Simulation summary

[WC] Al₃CoSi₂Y₃ (#189): electronic DOS in a window of about ±0.2 eV centered on the Fermi energy = 0.286 states/eV per atom
[DFT-r2SCAN] Ge₂NiY (#63), +1% biaxial strain in the (010) plane: electronic DOS in a window of about ±0.2 eV centered on the Fermi energy = 0.394 states/eV per atom, elastic strain energy = 1.170 meV/atom, mean biaxial stress (tension positive) = 1.172 GPa
[DFT-PBEsol] Pt8Sn (I4/mmm): electronic DOS in a window of about ±0.2 eV centered on the Fermi energy = 0.990 states/eV per atom
[DFT-HSE06] Al₂CoFe₂Ga₂ (#69), -4.5% biaxial strain in the (001) plane: electronic DOS in a window of about ±0.2 eV centered on the Fermi energy = 0.169 states/eV per atom
[SOGGA11] HgSeSnTe (#38): electronic DOS in a window of about ±0.2 eV centered on the Fermi energy = 0.399 states/eV per atom
[r2SCAN-L] AuCu₃Pd (#8), at 12 GPa: electronic DOS in a window of about ±0.2 eV centered on the Fermi energy = 0.305 states/eV per atom
[MS1] OZr₃ (#182): electronic DOS in a window of about ±0.2 eV centered on the Fermi energy = 0.673 states/eV per atom
[DFT (LDA)] In₃Tm (#221): electronic DOS in a window of about ±0.2 eV centered on the Fermi energy = 4.114 states/eV per atom, mean Fermi velocity ⟨v_F⟩ = 0.875 10⁵ m/s, degree of spin polarisation around E_F = -90.96 %, maximum spin magnetic moment on a single atom = 1.221 Bohr magnetons
[r2SCAN+rVV10] Al₃Ni₂Pt (#156): electronic DOS in a window of about ±0.2 eV centered on the Fermi energy = 0.459 states/eV per atom
[vdW-DF-C09] HfCu4Zn (F-43m): electronic DOS in a window of about ±0.2 eV centered on the Fermi energy = 0.195 states/eV per atom
[DFT (LDA)] MoNb₃Ru₂ (#123), +2% biaxial strain in the (001) plane, other dimensions held: electronic DOS in a window of about ±0.2 eV centered on the Fermi energy = 0.836 states/eV per atom
[revTPSS] Hf₂NiPtSi₄ (#6), -0.75% biaxial strain in the (001) plane: electronic DOS in a window of about ±0.2 eV centered on the Fermi energy = 0.271 states/eV per atom
[WC] AuCu₂Li (#119): electronic DOS in a window of about ±0.2 eV centered on the Fermi energy = 0.260 states/eV per atom, mean Fermi velocity ⟨v_F⟩ = 10.00 10⁵ m/s
[SOGGA] F₆NPdSe₂ (#65): electronic DOS in a window of about ±0.2 eV centered on the Fermi energy = 0.172 states/eV per atom
[OFR2] AsCrPt₅ (#123): electronic DOS in a window of about ±0.2 eV centered on the Fermi energy = 0.790 states/eV per atom, degree of spin polarisation around E_F = 73.15 %, maximum spin magnetic moment on a single atom = 3.129 Bohr magnetons
[DFT-HSE06] Nb2PtNi3 (Pmm2): electronic DOS in a window of about ±0.2 eV centered on the Fermi energy = 0.455 states/eV per atom